Q: What does MS-B86bl give for the Ta-Nb-Co-Ga compound Ta3NbCo8Ga4 [Pm-3m, cubic] (ferromagnetic (001) sheets with alternating magnetization)?
A: The magnetization M is 0.00 μB/atom.

Task: estimate the MACE-MPA-0 (machine-learned potential) result for GaFeTa2O8 (gallium iron tantalum oxide) [Cm, monoclinic] (remark: without LO-TO splitting).
Answer: maximum zone-center phonon frequency (no LO-TO splitting) 857 cm-1

Task: estimate the GGA-PBEsol result for the Fe-Co-Pt compound FeCo2Pt5 [Cmmm, orthorhombic].
Answer: density of states within about 0.4 eV of the Fermi energy 1.148 states/eV per atom, spin polarization P close to the Fermi level -39.86 % and largest local magnetic moment (spin contribution) 3.003 μ_B

Task: estimate the GGA-PBEsol result for SiO2 [P2_1/c, monoclinic] (-2.25% (100) biaxial strain, out-of-plane dimension fixed).
Answer: nearest-neighbor distance averaged over all atoms 1.614 Å, shortest Si nearest-neighbour distance 1.602 Å and longest Si bond length in the first coordination shell 1.628 Å

Q: What does TM give for Cs2Cd2SbBi [P4mm, tetragonal]?
A: The calculated E_gap is 0.00 eV.

Task: estimate the TPSS result for ordered Mo0.5W0.5O3 [P4mm, tetragonal] (remark: doubtful: the gap is so narrow that the bands may be inverted).
Answer: directionally averaged hole effective mass (harmonic mean) 1.639 m_e

Task: estimate the HSE06 hybrid DFT result for CoNi [Pm-3m].
Answer: magnetization M 1.39 μB/atom
Experimentally, Co0.5Ni0.5 (alloy, fcc, Fm-3m) has a saturation moment per atom of 1.173 μB (298 K).

Task: estimate the GGA-PBEsol result for the Pt-Ni compound PtNi7 [P-6m2, hexagonal] (uniaxial [11-20] strain of +1%).
Answer: average strain perpendicular to the loading direction -0.315 %